Within transition-state theory on r²SCAN+rVV10 (no better than guessing on published processes), the initial uptake of bis(ethylcyclopentadienyl)ruthenium with no inhibitor on bare Ru(0001) versus amorphous Si3N4 with 4.3 F and 4.3 NH per nm² (precursor at 10 Pa) (remark: this method missed its lab check on sticking probabilities; first steps on ideal surfaces, not a film's selectivity; one patch of a glass that a learned potential made; the slab has a lower form; this approach missed its lab check on selectivity; uptake on Ru(0001) may be too high) is found to have a log10 uptake-rate selectivity of Ru(0001) over fluorinated Si3N4 at 250 °C of 22.0 and a log10 uptake-rate selectivity of Ru(0001) over fluorinated Si3N4 at 350 °C of 18.4.